| Crystal | Symmetry | Functional | Average DOS within approximately ±0.4 eV of the Fermi level [states/eV per atom] |
|---|---|---|---|
| La5Pd2Al | Fmmm | HSE12s | 0.955 |
| rhombohedral Ti2VMoC4 | R3m, No. 160 | vdW-DF3-opt2 | 0.437 |